Crystal	Symmetry	System	Functional	Result	measured
orthorhombic hafnium zirconium tin oxide (Hf2ZrSnO8)	Pmm2	-	MACE-MPA-0 (machine-learned potential)	lowest optical phonon at the zone centre (negative if imaginary) -43.35 cm⁻¹	-
monoclinic ordered In2S2.5Se0.5	C2	uniaxial strain ∥ [100]: +1%	PET-OMAD-S (machine-learned potential)	lowest optical phonon at the zone centre (negative if imaginary) 56.05 cm⁻¹	-
trigonal gallium copper indium oxide (GaCu2InO4)	P-3m1	-	MACE-MPA-0 (machine-learned potential)	lowest optical phonon at the zone centre (negative if imaginary) 44.70 cm⁻¹	-
Te	P3121	-	RPBE	lowest optical phonon at the zone centre (negative if imaginary) 83.51 cm⁻¹	-
tetragonal strontium zirconium titanium oxide (Sr2ZrTiO6)	I4/m	uniaxial strain ∥ [001]: +1%	GGA-PBEsol	lowest optical phonon at the zone centre (negative if imaginary) 33.04 cm⁻¹; mean electronic relative permittivity 5.380; long-wavelength refractive index (mean over directions) 2.320; birefringence (extraordinary less ordinary index) 0.011	-
rhombohedral Sn2WSiO8	R3m	-	PET-MAD-S 1.6 (machine-learned potential)	lowest optical phonon at the zone centre (negative if imaginary) -117.6 cm⁻¹	-
trigonal In3BN4	P3m1	-	DFT-LDA	lowest optical phonon at the zone centre (negative if imaginary) -272.2 cm⁻¹	-
orthorhombic magnesium zinc oxide (MgZn2O3)	Imm2	(001) plane strained biaxially by +1%	GGA-PBE	lowest optical phonon at the zone centre (negative if imaginary) 117.1 cm⁻¹; mean electronic relative permittivity 4.136; long-wavelength refractive index (mean over directions) 2.034	-
WZ AlAs	-	-	MACE-MPA-0 (machine-learned potential)	lowest optical phonon at the zone centre (negative if imaginary) 86.02 cm⁻¹	-
Ba2CuSe3	P-6	-	PET-OMat-S (machine-learned potential)	lowest optical phonon at the zone centre (negative if imaginary) 16.24 cm⁻¹	-
rhombohedral ordered AlP0.2As0.8	R3m	-	GGA-PBEsol	lowest optical phonon at the zone centre (negative if imaginary) 51.74 cm⁻¹	-
B1 TaC	-	ε = +3% along [001], all other strain components zero	PET-MAD-S 1.6 (machine-learned potential)	lowest optical phonon at the zone centre (negative if imaginary) 420.0 cm⁻¹	-
cubic cesium gold indium bromide (Cs2AuInBr6)	Fm-3m	using the Rb2AuInBr6 cell parameters	PET-OMAD-S (machine-learned potential)	lowest optical phonon at the zone centre (negative if imaginary) 21.71 cm⁻¹	-
zinc blende HgSe	F-43m	(001) plane strained biaxially by +4.5%	Stillinger-Weber (force field)	lowest optical phonon at the zone centre (negative if imaginary) 205.7 cm⁻¹	-
orthorhombic titanium silicide (TiSi)	Cmmm	-	PET-OMAD-S (machine-learned potential)	lowest optical phonon at the zone centre (negative if imaginary) 183.0 cm⁻¹	-
trigonal Se	P3_121	(0001) plane strained biaxially by +3%	PET-OMat-S+D3(BJ) (machine-learned potential)	lowest optical phonon at the zone centre (negative if imaginary) 108.5 cm⁻¹	-
rhombohedral Li2Cd2NSb	R3m	-	PET-OMat-S (machine-learned potential)	lowest optical phonon at the zone centre (negative if imaginary) -90.26 cm⁻¹	-
tetragonal lead silicide (PbSi9)	I-4	-	GGA-PBE	lowest optical phonon at the zone centre (negative if imaginary) 96.93 cm⁻¹	-
zinc-blende BP	F-43m	-2% uniaxial strain along [110]	GFN1-xTB (tight binding)	lowest optical phonon at the zone centre (negative if imaginary) 785.2 cm⁻¹	-
GeIn2S2Te2	Imm2	-	SevenNet-l3i5 (machine-learned potential)	lowest optical phonon at the zone centre (negative if imaginary) -92.54 cm⁻¹	-
anatase-type SnO2	I4_1/amd	using the ZrO2 cell parameters	GGA-PBEsol	lowest optical phonon at the zone centre (negative if imaginary) 140.3 cm⁻¹; mean electronic relative permittivity 4.420	unstrained SnO2 (rutile, P42/mnm): electronic permittivity 3.9
tetragonal tungsten titanium oxide (WTiO4)	I-4m2	+2% biaxial strain in (001), no Poisson relaxation	GGA-PBE	lowest optical phonon at the zone centre (negative if imaginary) -70.09 cm⁻¹	-
tetragonal yttrium scandium nitride (YScN2)	P4/mmm	-	GGA-PBE	lowest optical phonon at the zone centre (negative if imaginary) -168.8 cm⁻¹	-
orthorhombic HLuO2	Pmn2_1	-	GGA-PBEsol	lowest optical phonon at the zone centre (negative if imaginary) 82.56 cm⁻¹; mean electronic relative permittivity 3.813; long-wavelength refractive index (mean over directions) 1.953	-